Calculations on C12H9I2N3Pb (Cc) with r²SCAN+rVV10 yield a bulk-to-shear modulus ratio of 3.37, a longitudinal speed of sound of 2.40 km s⁻¹, a transverse acoustic velocity of 1.11 km s⁻¹, an average acoustic velocity of 1.25 km s⁻¹, a Debye temperature TD of 158 K and a minimum phonon thermal conductivity of 0.46 W/(m·K).
Calculations on tetragonal Ba₂Ag₂ZnO₂Se₂ (I4/mmm, #139) with r2SCAN yield a bulk-to-shear modulus ratio of 1.98, a longitudinal speed of sound of 4.09 km s⁻¹, a transverse acoustic velocity of 2.25 km s⁻¹, an average acoustic velocity of 2.50 km s⁻¹, a Debye temperature TD of 274 K and a minimum phonon thermal conductivity of 0.65 W/(m·K).
Calculations on monoclinic Hf₂W₂C₃ (C2/m, #12) with r2SCAN (remark: metallic, and in good metals electrons carry most of the heat) yield a bulk-to-shear modulus ratio of 1.99, a longitudinal speed of sound of 5.15 km s⁻¹, a transverse acoustic velocity of 2.83 km s⁻¹, an average acoustic velocity of 3.15 km s⁻¹, a Debye temperature TD of 401 K and a minimum phonon thermal conductivity of 1.1 W/(m·K).
With r²SCAN+U, we obtain for trigonal SrFeRuO₆ (P312, #149) a bulk-to-shear modulus ratio of 2.28, a longitudinal speed of sound of 5.91 km s⁻¹, a transverse acoustic velocity of 3.11 km s⁻¹, an average acoustic velocity of 3.48 km s⁻¹, a Debye temperature TD of 439 K and a minimum phonon thermal conductivity of 1.2 W/(m·K).